Simulation summary

Formula  Space group  Case  Functional  Remark  Result
amorphous Ta50Si20N30 with one added Sb atom  -  largest interstitial voids as initial sites, relaxed, arithmetic mean over sites  RPBE on r²SCAN geometries  the same calculation in r2SCAN missed its lab check; a learned potential made the glass; other atoms move most in some hops; single hops understate the barrier to diffusion  lowest barrier for a single hop 1.74 eV
interstitial-type O defect near the boundary of non-crystalline Al2O3 on non-crystalline SiO2  -  3.4 Å inward from interface 1 in amorphous Al2O3, bonded to 1 O + 1 Si at q = +1 and to 2 Si at q = -2  TASK  one site in one model; a metastable level in HSE06; the defect moves or rebonds away from this site; its depth differs with its charge; the same calculation in HSE06 missed its lab check  thermodynamic transition level ε(0/-1) relative to the valence band maximum of amorphous Al2O3 1.92 eV
A-lanthanum(III) oxide  -  Y_La–H_i pair, lowest-energy configuration for each charge state  DD-r²SCAN  not checked against measurements  charge-state +1 relaxation volume, Fermi level pinned to the valence band edge -1.4 Å3; relaxation volume in charge state +1 with the Fermi level at the conduction band minimum -0.9 Å3; dΔE_f/dε for (001) in-plane biaxial strain (positive in tension), q = +1, ε_F = 0 at the VBM 8 meV/%; minimum ∂E_form/∂ε over orientations, uniaxial tension along [100] with lateral relaxation, charge state +1, Fermi level at E_v -33 meV/%; maximum strain derivative of the defect formation energy over orientations, uniaxial tension along [100], charge state +1, Fermi level at the VBM 28 meV/%
bixbyite indium sesquioxide  -  Ag_In defect, In site with O coordination number 6 and average bond distance 2.18 Å, supercell moment 0 μB for charge +2, 1 μB for charge +1  HSE06 + one-dimensional multiphonon theory  a lower electronic state was found; from an extrapolated curve; other routes probably dominate; depends on where the coupling is taken; such values missed their lab check badly, and real capture can be far faster  electron trapping cross-section at 300 K, direct multiphonon mechanism, trap charge +2 before capture 2.9e-18 cm²; electron trapping cross-section at 150 K, direct multiphonon mechanism, trap charge +2 before capture 1.5e-18 cm²; electron trapping cross-section at 450 K, direct multiphonon mechanism, trap charge +2 before capture 8.4e-18 cm²; C_n (300 K, direct multiphonon capture, defect charge q = +2 before capture) 7.2e-11 cm³/s; activation energy of the electron capture cross-section near 300 K, charge state +2 0.06 eV
slab model of the orthorhombic Pca21 Hf0.5Zr0.5O2 (001) surface (free-standing, 6 cation layers)  -  polar axis ∥ c, alternating Hf/Zr planes, 1 × (O → 2 Cl) per face per 26 Å², +/− faces from as-cut P  PBEsol on r²SCAN+rVV10 geometries  not checked against measurements; the film left that phase as it relaxed, and what it became depends on the search  E_vac at the face with positive polarisation charge referenced to E_vac at the face with negative polarisation charge -0.16 eV
a-Mo60Si15O25  -  rapidly cooled from the liquid state  PBEsol  a learned potential made the glass  total DOS per atom at the Fermi energy 0.53 states/(eV atom)
zinc-blende boron nitride  -  C_B–C_B pair, charge -1, spin 1/2, about C1 symmetry, nucleus: B with 4 N at 1.55 to 1.59 Å, 2.61 Å from the atom with the most spin  HSE06  this charge is never the stable one; in a test radical the isotropic part was over 25% off the all-electron value  A(¹¹B) principal value (smallest in magnitude) 22.9 MHz; intermediate-magnitude principal value of A(¹¹B) 23.5 MHz; boron-11 HFC principal value (largest in magnitude) 31.2 MHz; core polarisation term of the ¹¹B isotropic HFCC -2.28 MHz
W on Si's site near the interface of Si4O5N2 on Si(001)  -  1.4 Å into the amorphous Si4O5N2 from interface 2, at a site bonded to 1 N + 3 O  HSE06  one site in one model; shallow levels aren't counted; includes a wider rearrangement of the stack; its rebonding leaves an atom further out short of a bond  energetically favored charge state with E_F at the VBM of silicon 1 e; equilibrium charge state at E_F = E_C in Si -1 e
bare Ni(111) substrate  -  ordered monolayer of the phosphonic acid C8H19O3P (R-PO(OH)2 → RPO3* + H2, R = octyl), Γ = 3.85 molecules nm⁻², 1/cell  r²SCAN+rVV10 on rev-vdW-DF2 geometries  not checked against measurements  average reaction energy per adsorbate (uncoated surface and gas as reference, negative = favourable) -1.49 eV; surface work function prior to functionalisation 5.03 eV
the reaction Ru(chd)(CO)3* + O* → Ru(cyclo[CH2CHCHCHCHCH])(CO)3* + OH* on Ru(10-15)  -  chd: 1,3-cyclohexadiene  rev-vdW-DF2  this method missed its lab check; the barrier may be far too high, as the path may not begin at the reactant's lowest pose  activation energy E_a (reference: reactants adsorbed separately) 1.74 eV
α-cristobalite SiO2(101) at a hydroxyl coverage of 4.9 nm⁻² (one OH per silanol Si)  -  reaction In-O-H* + ZnEt2 → In-O-ZnEt* + C2H6 (next cycle's ligand exchange; following O-H* + InMe3 → O-InMe2* + CH4 and then O-InMe2* + H2O → O-InMe(OH)* + CH4 and then O-InMe(OH)* + H2O → O-In(OH)2* + CH4; the grafted In is bonded to one O and one OH of the surface), 1.63 nm² supercell  HSE06-D3(BJ)//r²SCAN+rVV10  other bonds change too; the starting surface has a lower form  calculated energy gap of the reacted thin slab including surface states once any gaseous product has left 3.92 eV; E_HOMO (slab, vs. vacuum, after reaction, any gas product removed) -6.51 eV; slab LUMO energy relative to vacuum after the reaction step (any gaseous product removed) -2.59 eV
decomposition of adsorbed CH3OH to adsorbed CH3 and adsorbed OH on Ir(111) with 9.7 preadsorbed O atoms per nm²  -  surface cell area 1.03 nm²  harmonic transition-state theory on r²SCAN+rVV10//rev-vdW-DF2  the same calculation in rev-vdW-DF2 missed its lab check on clean surfaces' barriers; the layer rearranges into a higher form than its reference, and a lower one may exist; the barrier may be too high, as the path starts above the reactants' lowest state; the search may have missed a lower arrangement of the layer  lg(k_fwd/s⁻¹) at 200 °C -12.2; lg(k_fwd/s⁻¹) at 300 °C -7.8; lg(k_fwd/s⁻¹) at 400 °C -4.6; log10 of the reverse rate constant in s⁻¹ at 300 °C, per site at unit coverages -3.2
Co(CH2CHCH2)(CO)3(g) + 3 O3(g) → Co(s) + 6 CO2(g) + (5/2) H2(g)  -  -  rev-vdW-DF2  this method missed its lab check, putting depositions too far uphill  ΔE_elec of reaction -22.91 eV; reaction free energy ΔG(T = 200 °C, p_i = 1 bar for each gas) -25.62 eV; reaction free energy ΔG(T = 300 °C, p_i = 1 bar for each gas) -26.12 eV; reaction free energy ΔG(T = 400 °C, p_i = 1 bar for each gas) -26.63 eV
gaseous SeH  -  name: selenium monohydride  binary-encounter-Bethe (BEB) theory on G0W0 levels//ωB97X-D3(BJ)  not checked against measurements  total cross section for ionization by electron impact at 10 eV 0.0471 Å²; total cross section for ionization by electron impact at 12 eV 0.511 Å²; total cross section for ionization by electron impact at 15 eV 1.37 Å²; total cross section for ionization by electron impact at 20 eV 2.64 Å²; total cross section for ionization by electron impact at 30 eV 4.09 Å²; total cross section for ionization by electron impact at 50 eV 4.91 Å²
near-interface In_Hf in an a-HfO2/a-InGa3Zn2O8 stack  -  5.7 Å from interface 1 in a-HfO2, coordinated by 7 O  HSE06  one site in one model  total spin magnetization in charge state 0 1 μ_B; nearest-neighbor distance of the In atom, to O, charge state 0 2.144 angstrom; IAO atomic charge of In for the defect in charge state 0 1.20 e; Hirshfeld spin moment of the O atom carrying the most spin, charge state 0 0.59 μ_B
amorphous indium-gallium oxide (1:1 In:Ga)  -  metal with a share of the trapped electrons at an O vacancy holding one H (charge -1; with two electrons trapped on metals)  r²SCAN ΔSCF  not checked against measurements; a learned potential made the glass; without the cell's charged background, about 0.2 eV higher per unit of positive charge; some sites may ionize in a larger cell; some sites aren't minima in HSE06; some sites include a lasting rearrangement of the glass; most sites are probably less stable than at charge +1  Ga 2p ⟨ΔE_b⟩ over 24 Ga sites (zero at the mean Ga binding energy of the film without defects) -0.53 eV; lowest Ga 2p chemical shift from the mean gallium binding energy in the defect-free film (24 sites where the atom is gallium) -1.23 eV; Ga 2p chemical shift with respect to the average Ga 2p binding energy in the defect-free film, highest of 24 sites where that atom is gallium 0.18 eV; Ga 2p XPS binding-energy shift from the element's average in the defect-free film (mean over the 15 sites 3-fold coordinated by O) -0.48 eV; Ga 2p XPS binding-energy shift from the element's average in the defect-free film (mean over the 6 sites 4-fold coordinated by O) -0.73 eV; In 3d ⟨ΔE_b⟩ over 36 In sites (zero at the mean In binding energy of the film without defects) -0.46 eV
rutile germanium oxide  -  Ir_Ge defect, charge +1, spin 1, about D2h symmetry, nucleus: Ir with 6 O at 1.92 to 1.93 Å, part of the defect and with the most spin  HSE06  transition-metal guests' couplings missed their lab check; much of the isotropic part may be the PAW potential's error; the PAW potential made test molecules' isotropic parts too large; the orbital term is left out, and may be large; the isotropic part lacks core polarization; in a test radical the isotropic part was over 25% off the all-electron value  A_iso(¹⁹³Ir) -80.4 MHz
splitting of surface-bound SiH2Cl2 into adsorbed SiHCl2 and one hydrogen adatom on the silicon-terminated (10-12) face of NbSi2 precovered with 16.3 fluorine atoms per square nanometer  -  surface cell area 1.53 nm²  optB88-vdW//rev-vdW-DF2  the same calculation in rev-vdW-DF2 missed its lab check on clean surfaces' barriers; the surface itself rearranges; the layer rearranges into a lower form than its reference; it may split as it lands; the layer has a lower arrangement that the search missed; counts from the reactant's rearranged layer; may include a further rebuilding of the surface; no saddle, and the path may rise further  maximum energy along the proposed reaction path, relative to the adsorbed reactant 1.33 eV
a parallel bilayer of GaSe-type AlSe on PtSe2 with its upper layer shifted 5/6 of the cell's long diagonal from AbC CaaC stacking  -  sites lettered from the bottom, anions in capitals, strained to a common lattice, AbC AbbA is at 1/3  r²SCAN+rVV10  not checked against measurements  energy relative to AbC AbbA stacking 41.46 meV per unit cell; interlayer separation measured between the facing planes of atoms 3.619 angstrom; out-of-plane potential difference (top minus bottom, in vacuum) 123.5 mV
β-gallia  C2/m  S_O defect, charge +3, spin 1/2, on the O site with 3 Ga at a mean 1.91 Å, about C1 symmetry, nucleus: O with 3 Ga at 1.85 to 1.97 Å, 2.82 Å from the atom with the most spin  HSE06  this charge is never the stable one  isotropic part of the ¹⁷O hyperfine tensor -13.5 MHz; anisotropic ¹⁷O hyperfine coupling constant b (A∥ = a + 2b) -9.57 MHz; ¹⁷O nuclear quadrupole coupling e²Qq/h 5.86 MHz; EFG asymmetry (V_xx − V_yy)/V_zz 0.38; net unpaired spin inside the atomic Voronoi polyhedron 0.057 electrons; local s-channel spin population (PAW-sphere projection) 0.002 electrons
In-Ga-Zn oxide (amorphous, 5:1:3 metal atomic ratio)  -  O atom (bonded to 1 Ga and 3 Zn; 2.88 Å from the defect) at an O vacancy holding one H (charge +1; as H on metal; the missing O was bonded to 1 In, 1 Ga and 1 Zn; nearest metals Ga at 1.7 Å, Zn at 1.8 Å, In at 2.3 Å, Zn at 3.4 Å and In at 3.5 Å)  HSE06 on r²SCAN geometries  such values missed their lab check; a learned potential made the glass  C_Q(¹⁷O) -3.57 MHz
Mo3Al  Pm-3n  solute Si atoms, chemical-potential range limited by precipitation of the pure elements or by vacancies forming spontaneously, without other compounds as competing phases  RPBE on r²SCAN geometries  the same calculation in r2SCAN missed its lab check; this route is in doubt  activation energy for Mo-vacancy-mediated diffusion at equilibrium under Mo-rich conditions, referenced to the most stable site 6.74 eV; Al-rich equilibrium activation enthalpy of diffusion via V_Mo, with its most stable site as the zero of energy 5.20 eV
diamond cubic elemental silicon  Fd-3m  Pt_Si–Li_i pair, charge -1, spin 1, about Cs symmetry, nucleus: Si with 4 Si at 2.35 to 2.37 Å, 3.72 Å from the atom with the most spin, mean of 2 alike  r²SCAN on HSE06 geometries  the ground state is unsure; sensitive to the k-mesh; rough, as it's sensitive to the k-mesh; the isotropic part lacks core polarization  isotropic hyperfine interaction with the ²⁹Si nucleus -17.6 MHz; A_dip(²⁹Si) (A∥ = A_iso + 2A_dip) -1.64 MHz
monoclinic zirconium oxide  -  C_O–Cl_O pair, charge -2, spin 1/2, on the O site with 4 Zr at a mean 2.21 Å and the O site with 3 Zr at a mean 2.09 Å, about C1 symmetry, nucleus: Zr with 6 O at 2.11 to 2.28 Å and 1 Cl at 2.41 Å, with the most spin  HSE06  hardly checked against measurements for such a metal; much of the isotropic part may be the PAW potential's error; the isotropic part is numerically unsure by about 3 MHz; the orbital term is left out, and may be large; the isotropic part lacks core polarization  A(⁹¹Zr) principal value (smallest in magnitude) 39.1 MHz; ⁹¹Zr principal hyperfine coupling constant of intermediate magnitude 59.7 MHz; ⁹¹Zr principal hyperfine coupling constant of largest magnitude 80.1 MHz
silicon-rich hydrogenated amorphous silicon nitride (SiN:H) with 13% H (modelled as Si52N56H16)  -  one H2 molecule, at one cell's lowest site, centred 2.73 Å from the nearest atom of the undisturbed glass, closest contact H to H 2.65 Å  r²SCAN+rVV10  not checked against measurements; the glass is a bond-switching model  solution energy (relative to the free gas, negative if bound) -0.15 eV; zero-point energy (ZPE) contribution to the energy of solution 0.06 eV
the aqueous cleavage of the Si-N bond of Si(SiH3)2(NH2)-NHSiH3 (a cluster model of silicon-rich nitride) by water (helped by H3PO4)  -  3 further explicit waters, etchant at 1 mol/L, associative path  ωB97M-V/SMD//B3LYP-D4  this method missed its lab check; in ωB97M-V/SMD it lies below a neighboring minimum, so is no barrier from that side  Gibbs free energy of the fourth transition state (H transfer) relative to the separated reactants at 25 °C -3.5 kJ/mol
reaction Zr(CH3CH(CH2)CH3)Br3* → Zr(CH3C(CH2)CH3)Br3* + H* on Al-terminated D023-ZrAl3(110)  -  -  rev-vdW-DF2  this method missed its lab check; the barrier may be too low, as DFT didn't follow the whole path  activation energy (E_a) relative to the adsorbed reactant state 0.53 eV
Ti(CH3)Cl3 on the Si/Ti-terminated (0001) surface of Ti5Si3  -  -  detailed balance with unit sticking on RPBE//rev-vdW-DF2  the same calculation in rev-vdW-DF2 missed its lab check on binding energies; the program warned about an electronic state; some starts fell apart, so it may be short-lived  lg(k_des/s⁻¹) at T = 200 °C 4.5; lg(k_des/s⁻¹) at T = 300 °C 6.9; lg(k_des/s⁻¹) at T = 400 °C 8.5
amorphous In-Ga-Zn oxide (In:Ga:Zn = 1:3:2)  -  O atom (of those within 4 Å) whose 1s level changes most at an O vacancy (charge +2)  r²SCAN with half a core hole  such values missed their lab check; a learned potential made the glass; some sites include a lasting rearrangement of the glass  site-averaged oxygen K-edge X-ray absorption centroid shift (33 sites, each referenced to the same atom without the defect) -0.16 eV; shift in the centre of gravity of the O K-edge absorption with respect to the same atom in the absence of the defect, minimum across 33 sites -0.78 eV; defect-induced shift of the O K-edge XAS centroid for the same atom (highest of 33 sites) 0.47 eV; O K-edge NEXAFS centroid shift scatter (1σ, N = 33 sites) 0.26 eV
gaseous MoO2Cl2(thf)  -  name: dichlorodioxo(tetrahydrofuran)molybdenum  G0W0@ωB97X-D3(BJ)//ωB97X-D3(BJ)  not checked against measurements  binding energy of occupied level 13, counted from the highest, with levels of like energy grouped 14.8 eV; binding energy of occupied level 14, counted from the highest, with levels of like energy grouped 14.9 eV; binding energy of occupied level 15, counted from the highest, with levels of like energy grouped 15.1 eV; binding energy of occupied level 16, counted from the highest, with levels of like energy grouped 15.2 eV; binding energy of occupied level 17, counted from the highest, with levels of like energy grouped 16.4 eV; binding energy of occupied level 18, counted from the highest, with levels of like energy grouped 17.7 eV
In-Ga-Zn oxide (amorphous, 2:1:3 metal atomic ratio)  -  Zn atom (bonded to 5 O; 3.95 Å from the defect) at an O vacancy (charge 0; the missing O was bonded to 1 In and 3 Zn; nearest metals In at 1.4 Å, Zn at 1.9 Å, Zn at 2.0 Å, Zn at 2.2 Å and Zn at 3.2 Å)  r2SCAN  not checked against measurements; a learned potential made the glass; with the core hole its sign may differ  Zn 1s binding energy shift in the initial-state approximation, relative to the Zn mean in the pristine film -0.49 eV; defect-induced initial-state shift in the Zn 1s binding energy of the same atom 0.01 eV
[Pb(H2PO4)2(H2O)3](aq)  -  roughly square pyramidal, singlet, ligand bound by 2 phosphoryl O, protonated at phosphoryl O ×4; ligand, in any protonation state: phosphate  B3LYP-D4/C-PCM with 12 explicit outer waters  -  ⟨r(Pb–O_phosphoryl)⟩ 2.431 angstrom; average Pb–O_w bond distance 2.682 angstrom; H-bond count with outer waters (solute as donor) 5; number of H-bonds accepted from outer-shell waters 7